Simulation summary

When TiBr4 on the CH3CH(CH2)CH3-modified Al3Ti(110) slab (aluminum termination, initial CH3CH(CH2)CH3 surface density 3.6 per nm²) (surface cell area 1.4 nm²) is calculated with rev-vdW-DF2 (remark: the program warned about an electronic state; an adsorbed state may be short-lived), the maximum Ti–Br bond distance in the adsorbate is 2.38 Å.